First-principles data

dissociation of adsorbed CH₃CH₂OH into adsorbed CH₃CHOH and H on Br-precovered Mo(110) (5.3 Br atoms per nm²), supercell area of 1.12 nm² / r2SCAN+rVV10//rev-vdW-DF2 (remark: the same calculation in rev-vdW-DF2 missed its lab check on clean surfaces' barriers; the barrier may be too high, as the path starts above the reactants' lowest state; the layer rearranges into a higher form than its reference, and a lower one may exist; any barrier to entering the layer is left out) / saddle-point energy with respect to the gaseous reactant: 0.07 eV